Computed values

[HSE06 (partly with r2SCAN force constants) + T-matrix] 4H-SiC, In_C center, polytype: 4H, site: C (hexagonal), charge: -1 e (remark: not checked against measurements; the defect's scattering is probably a little low; a charged defect's resonance can depend on the cell's size; from a small supercell, whose images affect the defect strongly): lowest resonant phonon-scattering frequency (sharp or broad, from the scattering phase shifts) = 3.7 THz